First-principles data

At the MACE-MPA-0+D3(BJ) (machine-learned potential) level, SnSi2C3 [I-4m2] (biaxial ε∥ = -1.2%, (001) plane) shows a volume of 12 Å³ per atom.

At the GFN1-xTB (tight binding) level, ordered Ga0.75Al0.25N [Cm] (under uniaxial strain of +2.4% in the [001] direction, other dimensions fixed) shows an energy relative to the unstrained cell of 3.887 meV/atom and a uniaxial stress, positive in tension of 3.961 GPa.

According to GGA-PBE, Sn2Si3C2Ge3 [R3m] (biaxial ε∥ = -2.4%, (0001) plane) has a volume of 19 Å³ per atom.

According to PW91, Co3Te4 [Fd-3m] has a density of states within about 0.4 eV of the Fermi level of 0.709 states/eV per atom.